In2Ni3Sr (11-20) in P6/mmm, #191, NSP calculation | r2SCAN | surface energy per unit area: 1.14 J/m2
BePt8 (411) in I4/mmm, #139 | r2SCAN | surface energy per unit area: 1.80 J/m2